DFT results

Zn3GaO4 (I-42m), neutral Ga-on-Zn antisite (site 1 of 2), 32-atom cell by r²SCAN → mean outward shift of the defect site's first shell of neighbours 0.249 Å, largest shift of a host atom 0.955 Å
VNbO4 (P-421m), (100) surface, 4.7 Å film by vdW-DF (remark: doubtful: it includes the strain energy of another functional's geometry) → surface energy 1.05 J/m2
Cs2LiAlCl6 (Fm-3m) by r²SCAN → lattice constant a 10.08 Å
PbAt2 (R-3m), two-dimensional (2D) nanosheet, 3L by TASK → electron affinity 3.00 eV
(100)-oriented CuMgCa surface (P4/nmm), film 12.7 angstroms in thickness by HSE06 → work function 3.22 eV
YLa5P2As4 (C2/m) by HSE06 (remark: doubtful: it includes the strain energy of another functional's geometry) → energy of formation -1.81 eV/atom
Ba2LaTaO6 (C2/m), Nb substituting for Ta, 1 in 4 by HSE06 → lattice constant a 10.51 Å, lattice constant b 6.086 Å, lattice constant c 6.147 Å, mean distance from the doped site to its 6 nearest neighbours 1.996 Å, change in volume per atom -0.075 %
EuCdSn (P63mc), (10-10) surface, 8.5 Å film by r²SCAN → work function 4.43 eV